Calculated properties

[DFT (PBEsol)] TlInS2-II [R-3m], neutral In vacancy, 28-atom cell, from the pure elements: formation energy = 4.2 eV
[DFT-LDA] SiGe5N8 [Pm], neutral Cu interstitial, 28-atom cell, from the pure elements (remark: doubtful: it includes the strain energy of another functional's geometry): formation energy = 3.2 eV
[PET-OMat-S (machine-learned potential)] tetragonal Pt3Fe3TaSc [P-4m2], neutral iron-on-platinum antisite defect (FePt) (next to 4 Fe, 4 Pt and 4 Sc), under -1% of biaxial strain in the (001) plane, 32-atom cell, from the pure elements: formation energy = 1.8 eV
[PW91] orthorhombic SiGe [Pmma], neutral copper in an interstitial position (Cu_i), 32-atom cell, Si-rich (remark: doubtful: it includes the strain energy of another functional's geometry): formation energy = 1.8 eV
[DFT (PBEsol)] rhombohedral ZnCdAsCl [R3m], neutral cadmium-on-zinc antisite defect (CdZn), 28-atom cell, from the pure elements: formation energy = 0.4 eV
[DFT (PBE)] hexagonal LiNbO2 (lithium niobite) [P63/mmc], neutral lithium interstitial (Li_i), under +1% of biaxial strain in the (0001) plane, 32-atom cell, from the pure elements: formation energy = 2.6 eV
[PBEsol+D3] InGaAl2O6 [R3], neutral O vacancy (4-fold site), 40-atom cell, from the pure elements (remark: doubtful: it includes the strain energy of another functional's geometry): formation energy = 4.8 eV
[SevenNet-l3i5 (machine-learned potential)] monoclinic TiZrSi4 [P2/c], neutral silicon vacancy (VSi) (next to 5 Si, 1 Ti and 4 Zr), 36-atom cell, from the pure elements: formation energy = 1.6 eV